Computed values

crystal & symmetry & case & method & average volume per atom [Å³/atom] \\
\hline
Zn4InGaO7 & P63/mmc & - & BEEF-vdW & 12 \\
TaRu2Pt & I-4m2 & - & LDA & 14 \\
AgMn2InTe4 & I-42m & - & HISS & 33 \\
La2NiZn & Amm2 & (001) biaxial strain, ε = -1.5% & r2SCAN & 25 \\
CuAlI4 & I-4 & - & PBEsol & 36 \\
Zr2N & P-3m1 & - & HSE06 & 16 \\
PdPt2Sb2 & R-3m & -1% uniaxial strain along [1-100] & r2SCAN & 20 \\
RaAu2Br6 & Immm & - & PET-MAD-S 1.6 (machine-learned potential) & 32 \\
AlBN2 & R3m & +0.8% uniaxial strain along [0001] & LDA & 8 \\
ScLiSe2 & P-3m1 & - & PBEsol & 20 \\
YSc5N4 & C2/m & - & r2SCAN & 15 \\
Pt4Si3Ge5 & P-43m & - & optB88-vdW & 18 \\